First-principles data

When Ti incorporated on the Si sublattice adjacent to Si on the C site in 4H-SiC (4H polytype, charge +1, spin 1/2, on the quasi-cubic site of C and the quasi-cubic site of Si, about C3v symmetry) is calculated with hybrid DFT (HSE06), the total spin population on the C atoms is 0.29 electrons, the total spin population on the Si atoms is 0.50 electrons and the total spin population on the Ti atoms is 0.21 electrons.

We ran r²SCAN on HSE06 geometries on a substitutional Mg impurity adjacent to a substitutional Ge impurity in cubic C in #227 (charge +1, spin 1/2, about Cs symmetry) and found that its total spin population on the C atoms is 0.98 electrons, its total spin population on the Ge atoms is -0.01 electrons and its total spin population on the Mg atoms is 0.03 electrons.